{"formula": "the second transition state in the aqueous oxidation of the Si-H bond of Si(SiH3)2(OH)-H (a cluster model of silicon) by H2O2", "case": "3 further explicit waters, etchant at 1 mol/L, multistep oxidation; at this point: H-O forms, Si-H breaks, O-O breaks and 2 H transfers", "xc": "B3LYP-D4/C-PCM", "Si–H distance to the leaving group [Å]": 1.605, "imaginary frequency (absolute value) [cm⁻¹]": 661}
{"formula": "third transition state in the aqueous cleavage of the Si-H bond of Si(GeH3)F2-H (a cluster model of SiGe) by HF2⁻", "case": "3 further explicit waters, etchant at 1 mol/L, associative path; at this point: Si-H breaks and H transfer", "xc": "B3LYP-D4/C-PCM", "Si–H distance to the leaving group [Å]": 1.679, "imaginary frequency (absolute value) [cm⁻¹]": 817}